Formula	Space group	System	lab value	Theory	Remark	Surface energy [J/m2]
orthorhombic InS	Pnnm	(001) surface, 7.9 Å film	-	DFT (PBEsol)	-	0.37
(110) sodium chloride surface	-	7.9 Å film	NaCl (Fm-3m): surface energy = 0.3 J/m² (in air, splitting)	DFT (PBE)	doubtful: it includes the strain energy of another functional's geometry	0.34